Simulation summary

Formula; Space group; Case; Method; Result
Sr2PbGe2(100); No. 65; film 8.1 angstroms in thickness; PBEsol; density of states within about 0.2 eV of the Fermi level 0.728 states/eV per atom
NbIr5Ga4; No. 123; -; PBEsol; "elastic constant C33 304.3 GPa; elastic constant C44 106.3 GPa; Poisson's ratio (Hill average) 0.335; longitudinal speed of sound in a polycrystal 4.922 km/s; transverse speed of sound in a polycrystal 2.451 km/s; elastic Debye temperature 339.0 K"
NiAuSnSb; No. 156; As atom occupying a Sn lattice site (As(Sn)), site fraction 1/9; HSE06; substitution energy 0.5 eV
In2PAs; R3m; C substituting for P (site 1 of 4), 1 in 12; HSE06; "calculated widest gap near the Fermi level 0.656 eV; calculated gap between filled and empty levels 0.000 eV"